Simulation summary

GAM gives Co_{Zr}^{×} in rhombohedral Zr2IrCo (R-3m, rhombohedral) (32-atom cell, μi = μi(pure element)) (remark: doubtful: it includes the strain energy of another functional's geometry) a formation enthalpy of 1.91 eV.
optB88-vdW gives Va_{Ir}^{×} in cubic Sr2Ir2O7 (Fd-3m, cubic) (44-atom cell, μi = μi(pure element)) (remark: doubtful: it includes the strain energy of another functional's geometry) a formation enthalpy of 5.43 eV.
hybrid DFT (HSE06) gives Zn_{Ti}^{×} in tetragonal HfTi2Zn3 (P4/mmm, tetragonal) (24-atom cell, μi = μi(pure element)) (remark: doubtful: it includes the strain energy of another functional's geometry) a formation enthalpy of 0.54 eV.
rev-vdW-DF2 gives Y_{Ge}^{×} (site 1 of 2) in tetragonal Y8Ge5Te (I-4, tetragonal) (28-atom cell, μi = μi(pure element)) (remark: doubtful: it includes the strain energy of another functional's geometry) a formation enthalpy of 4.26 eV.
LAK predicts that a neutral Sb vacancy (site 1 of 6) in Ga7PSb6 (P1) (28-atom cell, from the pure elements) (remark: doubtful: it includes the strain energy of another functional's geometry) has a formation enthalpy of 2.73 eV.
r2SCAN+D3(BJ) predicts that Va_{N}^{×} (next to 2 Al and 2 Ga) in monoclinic Ga3Al5N4P4 (Pm, monoclinic) (32-atom cell, μi = μi(pure element)) (remark: doubtful: it includes the strain energy of another functional's geometry) has a formation enthalpy of 3.32 eV.
LAK gives a neutral H interstitial in Ta2N (P-31m) (27-atom cell, N-rich) (remark: doubtful: it includes the strain energy of another functional's geometry) a formation enthalpy of 0.47 eV.
MACE-MPA-0 (machine-learned potential) gives Zn_{Sc}^{×} in cubic Sc4CdZnO8 (F-43m, cubic) (28-atom cell, μi = μi(pure element)) a formation enthalpy of 6.26 eV.
r2SCAN+D3(BJ) gives Va_{Cu}^{×} in monoclinic Ba2Cu2HfS5 (C2/m, monoclinic) (30-atom cell, μi = μi(pure element)) a formation enthalpy of 0.94 eV.
PET-OMAD-S (machine-learned potential) gives In_{Y}^{×} in rhombohedral LaY2ScIn4 (R-3m, rhombohedral) (32-atom cell, μi = μi(pure element)) a formation enthalpy of 0.60 eV.
hybrid DFT (HSE06) gives Ga_{Mg}^{×} in cubic MgPd2Ga (Fm-3m, cubic) (32-atom cell, μi = μi(pure element)) (remark: doubtful: it includes the strain energy of another functional's geometry) a formation enthalpy of 0.36 eV.
DFT (PBEsol) gives Ni_{V}^{×} in rhombohedral Zr2VNi3 (R-3m, rhombohedral) (24-atom cell, μi = μi(pure element)) a formation enthalpy of -0.86 eV.
MACE-MPA-0+D3(BJ) (machine-learned potential) gives a neutral Li-on-Ge antisite in LiLuPdGe (F-43m) (32-atom cell, from the pure elements) a formation enthalpy of 2.43 eV.
hybrid DFT (HSE06) gives Al_{Ag}^{×} (next to 9 Ag and 3 Al) in monoclinic Ag3Al (C2/c, monoclinic) (silver-rich, 32 atoms/cell) (remark: doubtful: it includes the strain energy of another functional's geometry) a formation enthalpy of 0.10 eV.
hybrid DFT (HSE06) predicts that Va_{In}^{×} in orthorhombic InAl3As2Sb2 (Cmm2, orthorhombic) (32-atom cell, μi = μi(pure element)) (remark: doubtful: it includes the strain energy of another functional's geometry) has a formation enthalpy of 3.37 eV.
PET-OMAD-S (machine-learned potential) predicts that Ru_{Ga}^{×} in tetragonal Ti5Ru4Ga (P4/mmm, tetragonal) (40-atom cell, μi = μi(pure element)) has a formation enthalpy of -0.60 eV.
r2SCAN+D3(BJ) gives Va_{W}^{×} (next to 3 S and 3 Se) in trigonal TaW3S3Se5 (P3m1, trigonal) (36-atom cell, μi = μi(pure element)) a formation enthalpy of 5.38 eV.
PET-OMat-S (machine-learned potential) predicts that Ge_{i}^{×} in rhombohedral Sn2Si6C7Ge (R3m, rhombohedral) (48-atom cell, μi = μi(pure element)) has a formation enthalpy of 2.10 eV.
hybrid DFT (HSE06) predicts that Ir_{Si}^{×} in tetragonal LaIr2GeSi (I4mm, tetragonal) (25-atom cell, μi = μi(pure element)) (remark: doubtful: it includes the strain energy of another functional's geometry) has a formation enthalpy of 2.16 eV.
DFT (LDA) gives a neutral In vacancy (site 2 of 3) in In6AlSb7 (Imm2) (28-atom cell, from the pure elements) (remark: doubtful: it includes the strain energy of another functional's geometry) a formation enthalpy of 2.72 eV.
rev-vdW-DF2 predicts that Sn_{i}^{×} in trigonal HfSn3S6Se2 (P3m1, trigonal) (36-atom cell, μi = μi(pure element)) has a formation enthalpy of 0.12 eV.
DFT (r2SCAN) gives Va_{Cd}^{×} (site 7 of 7) in rhombohedral Cd7Se5Te2 (R3m, rhombohedral) (42-atom cell, μi = μi(pure element)) a formation enthalpy of 3.45 eV.
r2SCAN+D3(BJ) predicts that Va_{As}^{×} in monoclinic CaAsN (P2_1/m, monoclinic) (48-atom cell, μi = μi(pure element)) has a formation enthalpy of 3.25 eV.
r2SCAN+SOC predicts that a neutral C vacancy (site 2 of 6) in Ta3NbTi2C6 (P3m1) (48-atom cell, from the pure elements) (remark: doubtful: it includes the strain energy of another functional's geometry) has a formation enthalpy of 0.82 eV.
hybrid DFT (HSE06) gives In_{i}^{×} in monoclinic InCoTiSe3 (P2_1/m, monoclinic) (36-atom cell, μi = μi(pure element)) (remark: doubtful: it includes the strain energy of another functional's geometry) a formation enthalpy of 0.86 eV.
DFT (PBEsol) gives Sn_{Si}^{×} (next to 4 Ge) in orthorhombic SnSi7C2Ge6 (Imm2, orthorhombic) (32-atom cell, μi = μi(pure element)) a formation enthalpy of 1.15 eV.
r2SCAN+D3(BJ) predicts that Va_{N}^{×} in rhombohedral silver(I) nitrate (R-3c, rhombohedral) (30-atom cell, μi = μi(pure element)) (remark: doubtful: it includes the strain energy of another functional's geometry) has a formation enthalpy of 2.65 eV.
DFT (r2SCAN) predicts that Va_{Ru}^{×} in monoclinic RuOsSe4 (P2/m, monoclinic) (24-atom cell, μi = μi(pure element)) has a formation enthalpy of 2.27 eV.
DFT (PBEsol) predicts that Va_{Sr}^{×} in trigonal Sr2AuIn6 (P-3, trigonal) (27-atom cell, μi = μi(pure element)) has a formation enthalpy of 2.29 eV.
r2SCAN+SOC predicts that Va_{Cd}^{×} (next to 2 Se and 2 Te) in orthorhombic Cd6SSe2Te3 (C222, orthorhombic) (24-atom cell, μi = μi(pure element)) (remark: doubtful: it includes the strain energy of another functional's geometry) has a formation enthalpy of 2.92 eV.
DFT (r2SCAN) predicts that Va_{Mn}^{×} (site 3 of 4) in tetragonal Mn7InN2 (P4/mmm, tetragonal) (40-atom cell, μi = μi(pure element)) has a formation enthalpy of 1.50 eV.
DFT (PBEsol) predicts that Sb_{In}^{×} (site 1 of 3) in monoclinic In3Ga4AlSb8 (Cm, monoclinic) (48-atom cell, μi = μi(pure element)) (remark: doubtful) has a formation enthalpy of 1.27 eV.